Calculated properties

Formula & Symmetry & System & Theory & Remark & Result \\
\hline
Ta4N5 & I4/m & F trapped at a vacancy of N, the lowest of the inequivalent N sites, F next to 4 Ta and 12 N & r²SCAN & - & shortest fluorine-tantalum distance 2.41 Å; shortest fluorine-nitrogen distance 2.99 Å; F offset from the closest perfect-lattice N position (a vacancy) 0.00 Å \\
N6 Ta5 & No. 193 & F$_{\mathrm{i}}$ migration, highest TS for [001] diffusion, F coordination: 3 Ta + 6 N & r²SCAN & the real crystal is probably full of vacancies, unlike this ideal one & shortest fluorine-tantalum distance 1.91 Å; shortest fluorine-nitrogen distance 2.31 Å; distance from F to the nearest ideal Ta lattice site 1.68 Å; fluorine hopping distance 5.35 Å \\